When interstitial Cu atom in the vicinity of the a-SiO2/a-InGaZnO4 interface (on the a-InGaZnO4 side, 0.2 Å from interface 2, bonds to O: 4 at charge +3, 2 at charge +1) is calculated with HSE06 (remark: one site in one model; the glass itself may hold the carrier; not converged with the cell's size; includes rebonding), the unrelaxed trap level (+1 → +2, initial-state geometry) above the valence band top of amorphous InGaZnO4 is 0.15 eV, the relaxation energy after the vertical transition from charge +1 to +2 is 2.01 eV and the mass-weighted atomic displacement on charge capture or emission, ΔQ (+2/+1) is 19.5 amu^½ Å.